{"formula": "Rb2TlGaF6 (rubidium thallium gallium fluoride)", "sg": "F-43m", "xc": "hybrid DFT (HSE06)", "ΔE_f [eV/atom]": -2.7}
{"formula": "Mn-Ru-Pt compound Mn4RuPt3", "sg": "I4/mmm", "xc": "DFT (PBE)", "ΔE_f [eV/atom]": -0.3}